DFT results

According to HSE06, Co₃U₂Si in P6₃/mmc, No. 194 has an electronic density of states near the Fermi level (within about 0.4 eV) of 0.418 states/eV per atom, a spin polarization near E_F of 11.71 % and a largest local spin magnetic moment μ_spin of 0.810 Bohr magnetons.
According to PBEsol, MoNbTe₄ in P3̄m1, No. 164 has an electronic density of states near the Fermi level (within about 0.4 eV) of 0.474 states/eV per atom.
According to r2SCAN, Al₄Cu₃CoTa₄ in Amm2, No. 38 (at p = 15 GPa) has an electronic density of states near the Fermi level (within about 0.4 eV) of 0.645 states/eV per atom.
According to PBEsol+SOC, GaMn₆ZrSi₅ in P6̄m2, No. 187 has an electronic density of states near the Fermi level (within about 0.4 eV) of 0.741 states/eV per atom, a largest local spin magnetic moment μ_spin of 1.767 Bohr magnetons and a magnitude of the largest atomic orbital magnetic moment of 0.022 Bohr magnetons.
According to LDA, Cd₈IrCu₃ in Pm3̄m, No. 221 (with the lattice vectors of Cu₃IrIn₈) has an electronic density of states near the Fermi level (within about 0.4 eV) of 0.409 states/eV per atom.
According to r²SCAN+D3(BJ), PtSn₂NbSe₈ in P2/m, No. 10 has an electronic density of states near the Fermi level (within about 0.4 eV) of 0.297 states/eV per atom.
According to PBEsol, Si2CGe in Cm has an electronic density of states near the Fermi level (within about 0.4 eV) of 0.153 states/eV per atom.
At the OFR2 level, Al₃S₄ in Fd3̄m, No. 227 shows an electronic density of states near the Fermi level (within about 0.4 eV) of 0.242 states/eV per atom and an energy relative to the C2/m phase of -28.07 meV atom⁻¹.